Calculated properties

When Ba2Sr2In [I4/mmm, #139] is calculated with r2SCAN meta-GGA, the log moment slope with log volume is 1.32 and the hydrostatic bulk modulus is 13.0 GPa.

We ran r2SCAN meta-GGA on BaGe7N10 [Pc, #7] and found that its electron density of states mass is 0.29 m_e, its effective density of conduction states at 300 K is 3.9e+18 per cm³, its distance to the next conduction band is 1.12 eV, its hole mass is 3.6 m_e, its hole density of states mass is 4.1 m_e and its effective density of valence states at 300 K is 2.1e+20 per cm³.

We ran r2SCAN meta-GGA on Sr7ZrSi6O21 [R-3] and found that its energy above hull is 24 meV/atom, its cohesive energy is 6.32 eV/atom and its density is 3.95 g/cm³.

We ran r2SCAN meta-GGA on Sc3RuAl3Si2 [P-62m] and found that its nearest neighbours (Al–Si) is 2.57 Å, its nearest neighbours (Ru–Al) is 2.57 Å and its nearest neighbours (Sc–Ru) is 2.79 Å.